DFT results

formula, space group, system, functional, remark, result
4H-SiC, P6_3mc, "molybdenum atom occupying a carbon lattice site, 4H structure, orientationally averaged, neutral defect, molybdenum relaxed away from the hexagonal carbon site, resembling an interstitial-vacancy complex", HSE06 (partly with r2SCAN force constants) + T-matrix and Boltzmann transport, "the same calculation in r2SCAN missed its lab check; rough, as it's largely extrapolated to long waves; from a small supercell, whose images affect the defect strongly", 300 K lattice thermal conductivity at a defect density of 1E21 cm-3 52.4 W/m·K
beta-Ga2O3, -, "antimony atom occupying a gallium lattice site, octahedral Ga site, neutral charge state, defect concentration 1 × 10²⁰ cm⁻³, directionally averaged", HSE06 (partly with r2SCAN force constants) + T-matrix and Boltzmann transport, the same calculation in r2SCAN missed its lab check, "LTC at 300 K with the defect modelled solely by its mass difference ΔM 15.5 W/m·K; κ_L (300 K, defect IFC perturbation only) 13.2 W/m·K"
ZnInGaO4, R3m, "zirconium atom occupying a gallium lattice site, ordered structure, +1 charge state, defect concentration 1×10²⁰ cm⁻³, electron-phonon scattering neglected", r2SCAN + T-matrix and Boltzmann transport, "this method missed its lab check on dopants that give free carriers; the defect's scattering is probably a little low; the real, disordered material conducts heat much less well", lattice thermal conductivity perpendicular to the c axis at 300 K 25.7 W/m·K; lattice thermal conductivity along the c axis at 300 K 19.0 W/m·K
zincblende AlAs, F-43m, "germanium atom occupying an aluminum lattice site, [defect] = 1×10²⁰ cm⁻³, q = +1, ignoring scattering from mobile carriers", r2SCAN + T-matrix and Boltzmann transport, this method missed its lab check on dopants that give free carriers; the defect's scattering is probably a little low, "κ_L (300 K, defect IFC perturbation only) 81.3 W/m·K"
2H-AlN, -, "interstitial iron atom, defect conc. 1E20/cm3, q = +1, 3 unpaired e⁻, directional avg., excl. free-carrier scattering", PBEsol (partly with r2SCAN force constants) + T-matrix and Boltzmann transport, the same calculation in r2SCAN missed its lab check on dopants that give free carriers; the defect's scattering is probably a little low; leaves out scattering by the defect's spin or reorientation, LTC at 300 K with the defect modelled as massless and altering only the interatomic force constants 166 W/m·K
MgO, Fm-3m, "phosphorus atom occupying a magnesium lattice site, [defect] = 1×10²⁰ cm⁻³, q = +1, ignoring scattering from mobile carriers", r2SCAN + T-matrix and Boltzmann transport, this method missed its lab check on dopants that give free carriers, LTC at 300 K with the defect modelled solely by its mass difference ΔM 52.9 W/m·K
beta-Si3N4, -, "indium atom occupying a silicon lattice site, charge state -3, off-site In (interstitial–vacancy-like), free-carrier scattering neglected, directionally averaged", HSE06 (partly with r2SCAN force constants) + T-matrix and Boltzmann transport, "the same calculation in r2SCAN missed its lab check on dopants that give free carriers; the defect's scattering is probably a little low; rough, as it's largely extrapolated to long waves; this method makes the pure crystal's conductivity far too high", 300 K lattice thermal conductivity at a defect density of 1E21 cm-3 19.7 W/m·K
cubic diamond (C), -, "substitutional tungsten impurity, charge state +1, 1 unpaired electron, free-carrier scattering neglected", HSE06 (partly with r2SCAN force constants) + T-matrix and Boltzmann transport, "the same calculation in r2SCAN missed its lab check on dopants that give free carriers; leaves out scattering by the defect's spin or reorientation; rough, as it's largely extrapolated to long waves; rough, as its electronic state depends on the k-points; the force constants are rough", 300 K lattice thermal conductivity at a defect density of 1E21 cm-3 65.5 W/m·K